Simulation summary

1. interstitial O near the interface of SiO2 on Si(001) under 1.5% biaxial compression, 8.1 Å into the Si from interface 1, bonded to 2 Si at charge 0: TASK (remark: one site in one model; shallow levels aren't counted) charge state stable for all Fermi levels in the Si band gap 0.00 e
2. V_O near the Al2O3/Si(001) interface, depth 0.2 Å in a-Al2O3 from interface 1, top Si(001) face/Al2O3, site bound to 2 Si and 1 Al: r²SCAN (remark: one site in one model; shallow levels aren't counted) charge state stable for all Fermi levels in the Si band gap 0.00 e
3. Si dangling bond (backed by three Si) with added OH near the interface of HfO2 on Si(001), in the silicon, 0.6 Å away from interface 1 with HfO2, top (001) face: r²SCAN (remark: one site in one model; shallow levels aren't counted; a lower structure may be missing) charge state stable for all Fermi levels in the Si band gap 0.00 e
4. a regular Si atom (as a self-trapping site) near the interface of Si4O5N2 on Si(001), 0.6 Å into the amorphous Si4O5N2 from interface 1, at a site bonded to 1 N + 3 O: r²SCAN (remark: one site in one model; shallow levels aren't counted) charge state stable for all Fermi levels in the Si band gap 0.00 e
5. O vacancy near the interface of HfO2/SiO2 on Si(001), first SiO2/a-HfO2 interface (no. 2), 3.5 Å inside the HfO2, site coordination 3 Hf: r²SCAN (remark: one site in one model; shallow levels aren't counted; the defect moves or rebonds away from this site; a lower structure may be missing) charge state stable for all Fermi levels in the Si band gap 2 e
6. N dangling bond (back-bonded to two Si atoms) with added H near the Si2N2O/Si(001) interface, depth in a-Si2N2O = 4.6 Å, relative to interface 1: HISS (remark: one site in one model; shallow levels aren't counted; a lower structure may be missing) charge state stable for all Fermi levels in the Si band gap 0.00 e
7. V_N near the Si3N4/Si(001) interface, layer: amorphous Si3N4, distance from interface 2: 1.6 Å, bonded atoms: 3 Si: TASK (remark: one site in one model; shallow levels aren't counted) charge state stable for all Fermi levels in the Si band gap 1 e